| Crystal | Functional | Remark | Result |
|---|---|---|---|
| Cu(001) on HfO2(−111) (baddeleyite structure) | r²SCAN+rVV10 | - | spacing 1.62 Å |
| TaIr₃ contact to Ga₂AsP(001) | DFT (r2SCAN) | - | interface energy 0.74 J/m² |
| Sr₂Nb₅O₉(001) on top of tetragonal GeO₂(100) | r²SCAN+rVV10 | this method failed a lab check: work of separation | work of separation 1.55 J/m² |
| AlP/AlAs₀.₅₆₂₅P₀.₄₃₇₅ interface, coherently strained to (001)-oriented In₀.₁₂₅Ga₀.₈₇₅P | HSE06+SOC | - | electron barrier from the first layer into the second 0.101 eV; hole barrier from the first layer into the second -0.403 eV; theoretical first layer's gap 2.202 eV; theoretical second layer's gap 1.900 eV |